crystal  space group  method  remark  ΔH$_f$ [eV atom⁻¹]
ordered GeS$_{0.5}$Se$_{0.5}$  P2$_1$/m  DFT-PBE  doubtful: it includes the strain energy of another functional's geometry  -0.25